Simulation summary

Compound & Space group & System & Theory & Remark & Smallest-magnitude principal value of the ²⁷Al hyperfine tensor [MHz] & ²⁷Al principal hyperfine constant A$_{ii}$ (middle in magnitude) [MHz] & Aluminum-27 A-tensor principal value with the largest magnitude [MHz] \\
\hline
wurtzite AlN & P63mc & Ca on Al's site next to Sc on Al's site, charge +1, spin 1, about Cs symmetry, nucleus: Al with 4 N at 1.85 to 1.91 Å, 1.91 Å from the atom with the most spin, mean of 2 alike & DFT-HSE06 & the isotropic part lacks core polarization & -13.2 & -14.2 & -14.5 \\
α-aluminum oxide & - & Ca on the Al site next to Zr on the Al site, charge +2, spin 1, about C1 symmetry, nucleus: Al with 6 O at 1.80 to 2.19 Å, 2.19 Å from the atom with the most spin & DFT-HSE06 & the isotropic part lacks core polarization & -10.8 & -11.5 & -11.8 \\